DFT results

SnMnGeO6 (P4_2nm), (100) facet, terminated by 2 O over O
functional: r2SCAN+U
outer atoms move out from slab middle (O): 0.10 Å

Mo3Zn2O8 (P6_3mc), (10-10) facet, terminated by 2 O over Zn2O2, from the bulk band edges
functional: HSE06
ionization potential: 7.00 eV
experimental value: Mo3Zn2O8 (P63mc): ionisation energy = 6.3 eV (polycrystalline film, UPS)

stannite SnMgCu2S4, (102) facet, terminated by SnMgCu2S4 over SnMgCu2S4
functional: r²SCAN
tensile surface stress averaged over directions: 0.1 N/m

cristobalite-type BPO4 (I-4), point defect H_i
functional: r2SCAN with HSE06 band edges
emission width at 300 K (hole capture at charge -1): 1.11 eV

CuGdO2 (R-3m), (01-15) facet, terminated by a half layer of GdO2 over Cu
functional: r²SCAN
filled surface states above valence top: 0.57 eV
empty surface states below conduction bottom: 0.89 eV
tensile surface stress averaged over directions: 1.1 N/m

orthorhombic SiS2, point defect H_i, at the allowed chemical potentials that minimize its formation energy
functional: r2SCAN+rVV10 with HSE06 band edges
formation energy with Fermi level at valence band top (charge +1): 0.14 eV
formation energy with Fermi level at valence band top (charge 0): 2.78 eV
formation energy with Fermi level at valence band top (charge -1): 4.55 eV

wurtzite AlN (P6_3mc), point defect B_N
functional: r2SCAN with HSE06 band edges
transition level above valence band (+4/+3): 1.19 eV
transition level below conduction band (+4/+3): 4.41 eV
transition level above valence band (+1/0): 2.13 eV
transition level below conduction band (+1/0): 3.47 eV
transition level above valence band (0/-1): 3.01 eV
transition level below conduction band (0/-1): 2.59 eV

Cu3La3Sb4 (I-43d), point defect Va_Cu
functional: r2SCAN with HSE06 band edges
transition level above valence band (0/-1): 0.02 eV
transition level below conduction band (0/-1): 0.51 eV

ScLi2IO6 (R3), point defect C_O, crystallographic site 9b, atomic coordinates (0.01, 0.38, 0.45)
functional: r2SCAN with HSE06 band edges
remark: further charges may be stable
transition level above valence band (+4/+2): 1.48 eV
transition level below conduction band (+4/+2): 3.18 eV
transition level above valence band (+2/+1): 2.93 eV
transition level below conduction band (+2/+1): 1.73 eV
transition level above valence band (+1/0): 2.96 eV
transition level below conduction band (+1/0): 1.70 eV

Co5Y8 (P2_1/c), point defect Va_Y⁰, 4e site (0.48, 0.68, 0.82), under Y-rich conditions
functional: r²SCAN
unrelaxed formation energy: 2.91 eV
change of net moment: 0.5 μB

Bi3ScBa3 (P2_1/c), (100) facet, terminated by BaBi over Ba, from the bulk band edges
functional: r2SCAN+rVV10
electron affinity: 2.55 eV

B2AsP (P-4m2), point defect C_As
functional: HSE06
transition level above valence band (0/-1): 0.06 eV
transition level below conduction band (0/-1): 1.75 eV

AlGa3O6 (P-1), point defect Si_Al, at the allowed chemical potentials that minimize its formation energy
functional: r2SCAN with HSE06 band edges
formation energy with Fermi level in mid gap: 0.04 eV

marcasite-type RuSb2 (Pnnm), (001) surface, ending in RuSb2 over RuSb2
functional: r²SCAN
tensile surface stress averaged over directions: 0.9 N/m

baddeleyite-type HfO2, F_O-Nb_Hf associate
functional: HSE06
remark: some electrons of F_O–Nb_Hf(-3) may be the host's own
transition level above valence band (0/-3): 5.57 eV
transition level below conduction band (0/-3): 0.11 eV

ZrHfO4 (Pc), W_Hf-Va_Zr associate, ordered arrangement of the alloy atoms
functional: HSE06
remark: some electrons of W_Hf–v_Zr(-7) may be the host's own; W_Hf–v_Zr(-7) may not be converged; a level of W_Hf–v_Zr may be missing
metastable transition level above valence band (-6/-7): 5.35 eV
metastable transition level below conduction band (-6/-7): 0.24 eV

V0.05W0.95S2 (R3m), random alloy
functional: r2SCAN+rVV10
mixing energy: 0.7 meV/atom
interaction parameter: 0.047 eV per shared site
net spin moment: 0.00 μB/atom
density: 7.43 g/cm³
volume above Vegard's law: -0.6 %

diamond cubic Si (Fd-3m), Ga_Si-P_Si associate
functional: HSE06
remark: shallow levels aren't counted
only stable charge: 0 e

Ca4SiN4 (P2_1/c), point defect Si_i
functional: HSE06
remark: further charges may be stable
transition level above valence band (+4/+3): 0.34 eV
transition level below conduction band (+4/+3): 2.13 eV
transition level above valence band (+3/+2): 1.40 eV
transition level below conduction band (+3/+2): 1.06 eV
transition level above valence band (+2/+1): 1.41 eV
transition level below conduction band (+2/+1): 1.06 eV

Ni2TbB2 (C2/c), (101) facet, terminated by NiB over Tb
functional: r²SCAN
tensile surface stress averaged over directions: 1.7 N/m

SrSiO3 (Pm-3m), O vacancy
functional: r2SCAN with HSE06 band edges
remark: further charges may be stable
emission width at 300 K (hole capture at charge +1): 0.82 eV

SnGaBaH (P3m1), point defect Va_Ba, atomic chemical potentials pinned by the products of host decomposition
functional: r2SCAN with HSE06 band edges
formation energy with Fermi level at valence band top (charge +2): 3.74 eV
formation energy with Fermi level at valence band top (charge +1): 3.29 eV
formation energy with Fermi level at valence band top (charge 0): 2.82 eV
formation energy with Fermi level at valence band top (charge -2): 3.08 eV

ScCuSb2S5 (Cmc2_1), point defect Va_Cu, at the allowed chemical potentials that minimize its formation energy
functional: r2SCAN+rVV10 with HSE06 band edges
formation energy with Fermi level in mid gap: 0.56 eV

MgCd2ZnO4 (Imma), F on O's site, site 8h at 0 0.02 0.26, in the growth that favours it most
functional: r2SCAN with HSE06 band edges
remark: further charges may be stable
formation energy with Fermi level at valence band top (charge +1): -1.55 eV
formation energy with Fermi level at valence band top (charge 0): 0.36 eV